First-principles data

Q: What does r2SCAN+rVV10 give for α-Pa?
A: The density of states within about 0.4 eV of the Fermi level is 2.028 states/eV per atom.

Q: What does vdW-DF-C09 give for Rh at the Ru position (Rh_Ru) in ZnRu₂Ba₃O₉ (P3̄m1, #164) (1 in 4)?
A: The density of states within about 0.4 eV of the Fermi level is 0.630 states/eV per atom.